DFT results

Compound; System; Functional; Remark; Result
antipolar Pbca phase of HfO2 with Dy substituted on 6.25% of the cation sites and 1.56% of the O sites vacant for charge compensation; fully relaxed Hf30Dy2O63 supercell, one special quasi-random structure; PBEsol; "not checked against measurements; 4f levels left out"; computed bandgap (counting any defect levels) 3.9 eV
gaseous CrO2; name: chromium dioxide; B2GP-PLYP-D3(BJ)//ωB97X-D3(BJ); "the singlet is spin-contaminated, so the true gap is probably about twice this; spin-contaminated"; E(singlet) − E(triplet) 0.22 eV